When intermetallic TaAl3 (#139) (D0₂₂, [100] uniaxial compression, all other stress components zero) is calculated with DFT (r2SCAN), the transverse strain ε⊥ orthogonal to [010] and the load under an applied compressive strain of 0.8% is 0.1 %, the transverse strain ε⊥ orthogonal to [010] and the load under an applied compressive strain of 2% is 0.3 %, the transverse strain ε⊥ orthogonal to [010] and the load under an applied compressive strain of 4% is 0.7 %, the transverse strain ε⊥ orthogonal to [010] and the load under an applied compressive strain of 6% is 1.1 %, the transverse strain ε⊥ orthogonal to [010] and the load under an applied compressive strain of 8% is 1.6 % and the transverse strain ε⊥ orthogonal to [010] and the load under an applied compressive strain of 10% is 2.2 %.
We ran RPBE//rev-vdW-DF2 on an adlayer of Al(CH3) on the Al termination of NiAl(100) (lateral cell area: 1.0 nm²) (remark: not checked against measurements; at best metastable in rev-vdW-DF2; a forced packing, past saturation) and found that its mean energy of formation per adsorbate from Al(s), CH4(g) and H2(g) at 11.0 per nm² is 1.04 eV.
We ran DFT (r2SCAN) on an In atom (bonded to 6 O; 3.97 Å from the defect) at an O vacancy (charge +2; the missing O was bonded to 2 Ga and 1 Zn; nearest metals Ga at 2.0 Å, Zn at 2.5 Å, Zn at 3.1 Å, Ga at 3.2 Å and Zn at 3.4 Å) in amorphous oxide with a metal composition of In:Ga:Zn = 1:3:6 (remark: not checked against measurements; a learned potential made the glass; includes a lasting rearrangement of the glass; without the cell's charged background, about 0.2 eV higher per unit of positive charge; with the core hole its sign may differ) and found that its In 1s binding energy shift without final-state effects, relative to the In average in the defect-free film is -0.31 eV and its initial-state In 1s core-level shift (CLS) from the same atom's binding energy in the pristine structure is -0.02 eV.
When the gas-phase dissociation PdCl2(tmeda)⁺ → PdCl2 + tmeda⁺ (tmeda: tetramethylethylenediamine) is calculated with ωB97M-V//ωB97X-D3(BJ) (remark: not checked against measurements), the ΔE of dissociation at 0 K is 2.22 eV.